With r²SCAN, we obtain for Ga$_2$Au$_2$MgSc (No. 164) a shear modulus of 38.9 GPa, a Young's modulus of 102 GPa, a Poisson ratio of 0.31, a density of 9.30 g/cm³, a hydrostatic bulk modulus of 85.2 GPa and a universal anisotropy index of 1.4.
With r²SCAN, we obtain for Co$_3$Zr$_4$Ge (No. 6) a shear modulus of 47.0 GPa, a Young's modulus of 125 GPa, a Poisson ratio of 0.33, a density of 7.44 g/cm³, a hydrostatic bulk modulus of 124 GPa and a universal anisotropy index of 1.9.
With r²SCAN, we obtain for BaCaSe$_2$O$_8$ (No. 148) a shear modulus of 23.9 GPa, a Young's modulus of 61.5 GPa, a Poisson ratio of 0.28, a density of 4.26 g/cm³, a hydrostatic bulk modulus of 46.5 GPa and a universal anisotropy index of 1.5.
With r2SCAN+rVV10, we obtain for tetradymite (Bi$_2$Te$_2$S) a shear modulus of 18.4 GPa, a Young's modulus of 46.0 GPa, a Poisson ratio of 0.25, a density of 7.33 g/cm³, a hydrostatic bulk modulus of 27.3 GPa and a universal anisotropy index of 1.8. Measurements on it find a density of 7.3 g/cm³ (tetradymite).
With r²SCAN, we obtain for ZnCu$_6$Mn (No. 12) a shear modulus of 56.7 GPa, a Young's modulus of 150 GPa, a Poisson ratio of 0.33, a density of 8.62 g/cm³, a hydrostatic bulk modulus of 143 GPa and a universal anisotropy index of 2.0.
With r²SCAN, we obtain for Pd$_6$FeCr (No. 123) a shear modulus of 62.5 GPa, a Young's modulus of 167 GPa, a Poisson ratio of 0.34, a density of 10.6 g/cm³, a hydrostatic bulk modulus of 173 GPa and a universal anisotropy index of 1.3.
With r²SCAN, we obtain for ZnMgSrF$_6$ (No. 163) a shear modulus of 29.8 GPa, a Young's modulus of 78.8 GPa, a Poisson ratio of 0.32, a density of 3.87 g/cm³, a hydrostatic bulk modulus of 73.2 GPa and a universal anisotropy index of 1.1.
With r²SCAN, we obtain for Co$_3$CrSc$_2$ (No. 194) a shear modulus of 32.6 GPa, a Young's modulus of 89.0 GPa, a Poisson ratio of 0.37, a density of 6.09 g/cm³, a hydrostatic bulk modulus of 107 GPa and a universal anisotropy index of 2.8.